## V<sub>8</sub>Ni (#139)
r2SCAN, quasi-harmonic to first order results
α<sub>V</sub>/3 at 300 K (r2SCAN): 7.9 ppm/°C
r2SCAN average linear TEC in the range 300–1000 K: 8.7 ppm/°C
r2SCAN-calculated mean Grüneisen constant at 300 K: 1.54
r2SCAN thermal pressure coefficient at 300 K: 4.65 MPa/K

## Mg<sub>6</sub>Cu<sub>16</sub>Si<sub>7</sub> (#225)
r2SCAN, quasi-harmonic to first order results
α<sub>V</sub>/3 at 300 K (r2SCAN): 15.7 ppm/°C
r2SCAN average linear TEC in the range 300–1000 K: 16.7 ppm/°C
r2SCAN-calculated mean Grüneisen constant at 300 K: 1.97
r2SCAN thermal pressure coefficient at 300 K: 5.60 MPa/K

## MnCoGa (#156)
r2SCAN, quasi-harmonic to first order results
α<sub>V</sub>/3 at 300 K (r2SCAN): 14.62 ppm/°C
r2SCAN average linear TEC in the range 300–1000 K: 15.6 ppm/°C
r2SCAN-calculated mean Grüneisen constant at 300 K: 1.77
r2SCAN thermal pressure coefficient at 300 K: 5.54 MPa/K

## ordered Cr<sub>2</sub>Ga<sub>0.5</sub>Al<sub>0.5</sub>C (#187)
r2SCAN, quasi-harmonic to first order results
α<sub>V</sub>/3 at 300 K (r2SCAN): 10.2 ppm/°C
r2SCAN average linear TEC in the range 300–1000 K: 11.96 ppm/°C
r2SCAN-calculated mean Grüneisen constant at 300 K: 1.60
r2SCAN thermal pressure coefficient at 300 K: 4.71 MPa/K

## MgZr<sub>2</sub>O<sub>5</sub> (#63)
r2SCAN, quasi-harmonic to first order results
α<sub>V</sub>/3 at 300 K (r2SCAN): 5.9 ppm/°C
r2SCAN average linear TEC in the range 300–1000 K: 7.3 ppm/°C
r2SCAN-calculated mean Grüneisen constant at 300 K: 1.14
r2SCAN thermal pressure coefficient at 300 K: 2.66 MPa/K
coefficient of thermal expansion α<sub>a</sub> in the a direction at 300 K calculated with r2SCAN: 4.4 ppm/°C
r2SCAN lattice thermal expansion coefficient (1/b)(db/dT) at 300 K: 4.9 ppm/°C

## BaSi<sub>6</sub>N<sub>8</sub> (#44)
r2SCAN, quasi-harmonic to first order results
α<sub>V</sub>/3 at 300 K (r2SCAN): 3.2 ppm/°C
r2SCAN average linear TEC in the range 300–1000 K: 4.6 ppm/°C
r2SCAN-calculated mean Grüneisen constant at 300 K: 0.79
r2SCAN thermal pressure coefficient at 300 K: 1.58 MPa/K

## CaScPd<sub>2</sub> (#225)
r2SCAN, quasi-harmonic to first order results
α<sub>V</sub>/3 at 300 K (r2SCAN): 17.6 ppm/°C
r2SCAN average linear TEC in the range 300–1000 K: 18.1 ppm/°C
r2SCAN-calculated mean Grüneisen constant at 300 K: 2.184
r2SCAN thermal pressure coefficient at 300 K: 4.54 MPa/K

## La3GaO6 (Cmc21)
r2SCAN, quasi-harmonic to first order results
α<sub>V</sub>/3 at 300 K (r2SCAN): 9.2 ppm/°C
r2SCAN average linear TEC in the range 300–1000 K: 10.2 ppm/°C
r2SCAN-calculated mean Grüneisen constant at 300 K: 1.54
r2SCAN thermal pressure coefficient at 300 K: 3.33 MPa/K

## Pd<sub>2</sub>Tl (#62)
r2SCAN, quasi-harmonic to first order results
α<sub>V</sub>/3 at 300 K (r2SCAN): 16.93 ppm/°C
r2SCAN average linear TEC in the range 300–1000 K: 17.2 ppm/°C
r2SCAN-calculated mean Grüneisen constant at 300 K: 2.71
r2SCAN thermal pressure coefficient at 300 K: 6.36 MPa/K

## aluminum diboride (#191)
r2SCAN, quasi-harmonic to first order results
α<sub>V</sub>/3 at 300 K (r2SCAN): 10.3 ppm/°C
r2SCAN average linear TEC in the range 300–1000 K: 13.0 ppm/°C
r2SCAN-calculated mean Grüneisen constant at 300 K: 1.78
r2SCAN thermal pressure coefficient at 300 K: 5.54 MPa/K

## LaFe<sub>2</sub>P<sub>2</sub> (#139)
r2SCAN, quasi-harmonic to first order results
α<sub>V</sub>/3 at 300 K (r2SCAN): 11.1 ppm/°C
r2SCAN average linear TEC in the range 300–1000 K: 11.8 ppm/°C
r2SCAN-calculated mean Grüneisen constant at 300 K: 1.364
r2SCAN thermal pressure coefficient at 300 K: 3.04 MPa/K

## AgZn<sub>2</sub>AlTe<sub>4</sub> (#121)
r2SCAN, quasi-harmonic to first order results
α<sub>V</sub>/3 at 300 K (r2SCAN): 8.7 ppm/°C
r2SCAN average linear TEC in the range 300–1000 K: 9.1 ppm/°C
r2SCAN-calculated mean Grüneisen constant at 300 K: 0.94
r2SCAN thermal pressure coefficient at 300 K: 1.25 MPa/K

## CrGeO<sub>4</sub> (#65)
r2SCAN, quasi-harmonic to first order results
α<sub>V</sub>/3 at 300 K (r2SCAN): 5.5 ppm/°C
r2SCAN average linear TEC in the range 300–1000 K: 6.9 ppm/°C
r2SCAN-calculated mean Grüneisen constant at 300 K: 1.22
r2SCAN thermal pressure coefficient at 300 K: 3.79 MPa/K

## MgHf3N4 (Pm-3m)
r2SCAN, quasi-harmonic to first order results
α<sub>V</sub>/3 at 300 K (r2SCAN): 6.4 ppm/°C
r2SCAN average linear TEC in the range 300–1000 K: 7.6 ppm/°C
r2SCAN-calculated mean Grüneisen constant at 300 K: 1.70
r2SCAN thermal pressure coefficient at 300 K: 4.85 MPa/K

## Hf<sub>2</sub>Se<sub>3</sub> (#9)
r2SCAN, quasi-harmonic to first order results
α<sub>V</sub>/3 at 300 K (r2SCAN): 10.3 ppm/°C
r2SCAN average linear TEC in the range 300–1000 K: 10.7 ppm/°C
r2SCAN-calculated mean Grüneisen constant at 300 K: 1.29
r2SCAN thermal pressure coefficient at 300 K: 2.27 MPa/K

## ScHf<sub>2</sub>N<sub>3</sub> (#164)
r2SCAN, quasi-harmonic to first order results
α<sub>V</sub>/3 at 300 K (r2SCAN): 6.7 ppm/°C
r2SCAN average linear TEC in the range 300–1000 K: 7.89 ppm/°C
r2SCAN-calculated mean Grüneisen constant at 300 K: 1.76
r2SCAN thermal pressure coefficient at 300 K: 4.97 MPa/K